Computed values

Hg3PClI2 (space group Pm)
functional: r²SCAN
mean P-site bond distance (CN = 4): 2.450 Å

Zn3PI3 (space group Pm)
functional: r²SCAN
mean P-site bond distance (CN = 4): 2.306 Å

MgCd2PClI2 (space group Pm)
functional: r²SCAN
mean P-site bond distance (CN = 4): 2.469 Å

Mg4InGaP2N8 (space group Pm)
functional: r²SCAN
mean P-site bond distance (CN = 4): 1.663 Å